HSE06+D3 run on InTeI (P21/c) finished: formation energy from the elements = -0.48 eV per atom
HSE06 run on calcium metatantalate (P-31m) finished: computed energy band gap = 5.85 eV; vs experiment: CaTa2O6 (phase not stated): band gap 4.0 eV
PBEsol run on fluorite-type PtGa2 (Fm-3m) finished: formation energy from the elements = -0.58 eV per atom
r2SCAN+rVV10 run on Li3TlTiSe4 (R3m) finished: formation energy from the elements = -1.18 eV per atom
anisotropic Eliashberg theory in PBEsol run on KMg2Hg2 (I4/mmm) finished: critical temperature within the anisotropic Migdal–Eliashberg formalism = 0.4 K
r2SCAN run on half-Heusler LuNiBi (F-43m) finished: net magnetic moment μ = 0.00 Bohr magnetons per atom
r2SCAN run on LuSc2Te3 (P6_3/mmc) finished: hyperbolic bandwidth = 0.00 eV, chroma = 26, CIELAB lightness = 55, color coordinate a* = 25, CIE 1976 colour parameter b* = 8, smallest principal plasma frequency ħω_p = 2.86 eV
isotropic Eliashberg theory in PBEsol run on ZrRhGe (P-62m) finished: superconducting critical temperature Tc from the isotropic Eliashberg equations = 5.3 K